Computed values

Crystal & Symmetry & Functional & Cell volume per atom [Å³/atom] \\
\hline
Ca1 Ga2 Pd2 & Fddd, No. 70 & DFT (r2SCAN) & 19.7 \\